Calculated properties

When CaSe (Fm-3m) is measured, the refractive index is 2.274 (B1, at 589 nm). rock-salt CaSe (space group Fm-3m) was studied in HSE06+D3 (remark: of the electrons alone, at long wavelengths), where its index of refraction (n) equals 2.25 and its birefringence δ equals 0.000.
calciotantite (CaTa₄O₁₁) (at the r2SCAN+rVV10 geometry) was studied in DFT-r2SCAN (remark: of the electrons alone, at long wavelengths), where its index of refraction (n) equals 2.18 and its birefringence δ equals 0.0600.
bismuthinite (Bi2S3) (space group Pnma) was studied in r2SCAN0 (remark: of the electrons alone, at long wavelengths), where its index of refraction (n) equals 3.04 and its birefringence δ equals 0.661.
Experimentally, CdSnP2 (I-42d) has a refractive index of 3.1 (chalcopyrite, at 1600 nm). chalcopyrite CdSnP2 (space group I-42d) (on the r2SCAN+rVV10 structure) was studied in DFT-PBEsol (remark: on the structure from r²SCAN+rVV10, of the electrons alone, at long wavelengths), where its index of refraction (n) equals 3.63 and its birefringence δ equals 0.0876.